Calculated properties

DFT-r2SCAN gives Au$_{2}$CoLa$_{4}$ in No. 12 an unscreened plasma frequency of 2.71 eV, an rms electron group velocity at E$_{F}$ of 2.96 ×10⁵ m/s, a ρλ of 21.8 ×10⁻¹⁶ Ω m², a lowest plasma frequency ω$_{p}$ of 2.27 eV, a maximum plasma energy ħω_p of 3.18 eV and a resistivity × MFP along the best axis of 16.6 ×10⁻¹⁶ Ω m². DFT-r2SCAN predicts that Ca2Pd6Ge in P-3m1 has an unscreened plasma frequency of 4.52 eV, an rms electron group velocity at E$_{F}$ of 6.85 ×10⁵ m/s, a ρλ of 17.2 ×10⁻¹⁶ Ω m², a lowest plasma frequency ω$_{p}$ of 3.64 eV, a maximum plasma energy ħω_p of 5.91 eV and a resistivity × MFP along the best axis of 10.9 ×10⁻¹⁶ Ω m². DFT-r2SCAN gives Zn$_{6}$PtIr$_{2}$ in No. 191 an unscreened plasma frequency of 5.62 eV, an rms electron group velocity at E$_{F}$ of 7.66 ×10⁵ m/s, a ρλ of 12.5 ×10⁻¹⁶ Ω m², a lowest plasma frequency ω$_{p}$ of 5.21 eV, a maximum plasma energy ħω_p of 5.81 eV and a resistivity × MFP along the best axis of 12.3 ×10⁻¹⁶ Ω m². r2SCAN+rVV10 gives ReCsBr$_{6}$ in No. 15 an unscreened plasma frequency of 0.86 eV, an rms electron group velocity at E$_{F}$ of 1.40 ×10⁵ m/s, a ρλ of 100 ×10⁻¹⁶ Ω m², a lowest plasma frequency ω$_{p}$ of 0.45 eV, a maximum plasma energy ħω_p of 1.11 eV and a resistivity × MFP along the best axis of 59.5 ×10⁻¹⁶ Ω m².